First-principles data

In/SiGe (110) contact
functional: r²SCAN
interface energy E_int: 0.480 J/m2

Si0.46875Ge0.53125/Si0.78125Ge0.21875 on Si(001)
functional: HSE06 + spin-orbit coupling
conduction band offset of Si0.78125Ge0.21875 with respect to Si0.46875Ge0.53125: -0.124 eV
valence band offset of Si0.46875Ge0.53125 with respect to Si0.78125Ge0.21875: 0.322 eV
calculated Eg(Si0.46875Ge0.53125): 0.758 eV
calculated Eg(Si0.78125Ge0.21875): 0.956 eV

Cd (0001)/single-layer SnSe
functional: r2SCAN+rVV10 with HSE06 band edges
remark: this method failed a lab check: a barrier's change between two contacts, against spectra
n-type SBH: 0.566 eV
p-type SBH: 0.979 eV

VTe2/single-layer ZrS3
functional: r2SCAN+rVV10 with HSE06 band edges
remark: this method failed a lab check: a barrier's change between two contacts, against spectra
n-type SBH: 0.324 eV
p-type SBH: 1.70 eV

Re (0001)/Y2SiO5 (001) (X2 oxyorthosilicate type) stack
functional: r2SCAN+rVV10
equilibrium interfacial distance d0: 1.51 angstrom

Pt2Si (100) (I4/mmm) on MgO (100) (Fm-3m)
functional: r2SCAN+rVV10
shortest interatomic distance across the interface: 1.74 angstrom
interface dipole barrier: 1.71 eV

junction between Si1−xGex (x = 0.875) and Si1−xGex (x = 0.5) on Si0.375Ge0.625(001)
functional: HSE06 + spin-orbit coupling
conduction band offset of Si0.5Ge0.5 with respect to Si0.125Ge0.875: -0.280 eV
valence band offset of Si0.125Ge0.875 with respect to Si0.5Ge0.5: 0.346 eV
calculated Eg(Si0.125Ge0.875): 0.834 eV
calculated Eg(Si0.5Ge0.5): 0.900 eV

Al3PtNd2 (space group R-3m)
functional: r²SCAN
remark: 4f moments left out
net magnetization: 0.00 Bohr magnetons per atom

2D heterostructure ZrS2/HfSeS
functional: r2SCAN+rVV10 with HSE06 band edges
conduction band offset of ZrS2 with respect to HfSeS: -0.276 eV

Lu2O3 (110) (Ia-3) on ZnSe (110) (F-43m)
functional: r2SCAN+rVV10
W_sep: 0.701 J/m2
shortest interatomic distance across the interface: 1.93 angstrom
interface dipole barrier: -1.60 eV

P63mc CdBr2(0001) [4H polytype] on Pnma SrGd2O4(001)
functional: r2SCAN+rVV10
W_sep: 0.320 J/m2
shortest interatomic distance across the interface: 3.04 angstrom
interface dipole barrier: -0.247 eV

Ti2AlSi2 (space group Pmmn)
functional: r²SCAN
V/N: 14.9 A^3/atom

bilayer HfNBr (group 59)
functional: r2SCAN+rVV10
work of separation W_sep: 0.228 J/m2
interlayer sliding stiffness: 16.3 GPa/nm
van der Waals gap (nucleus to nucleus): 2.79 angstrom

In0.0625Ga0.9375As0.25Sb0.75/AlAs on In0.375Al0.625As(001)
functional: HSE06 + spin-orbit coupling
conduction band offset of AlAs with respect to In0.0625Ga0.9375As0.25Sb0.75: -0.0504 eV
valence band offset of In0.0625Ga0.9375As0.25Sb0.75 with respect to AlAs: 1.24 eV
calculated Eg(In0.0625Ga0.9375As0.25Sb0.75): 0.545 eV
calculated Eg(AlAs): 1.74 eV

Co (111) (Fm-3m)/ZnS (111)A (F-43m) contact, fit 2
functional: r2SCAN+rVV10 with HSE06 band edges
remark: this method failed a lab check: a barrier's change between two metals on one substrate
n-type SBH: 2.08 eV
p-type SBH: 1.32 eV

2D heterostructure ZrNCl/GaS
functional: r2SCAN+rVV10
interface binding energy: 12.6 meV Å⁻²
interlayer distance d: 3.38 angstrom
interfacial dipole step ΔV: -0.0472 eV